Calculated properties

| Compound | Space group | System | Theory | Calculated band gap [eV] |
|---|---|---|---|---|
| YPt3P | I4mm | - | rev-vdW-DF2 | 0.00 |
| GaInNAs | R3m | (0001) in-plane biaxial strain of -2% | r²SCAN+D4 | 0.00 |
| Mg2ZrLi | P4/mmm | on the lattice of Mg2ZrCu | HSE12 | 0.00 |
| AlHf2O | P63/mmc | - | r2SCAN | 0.00 |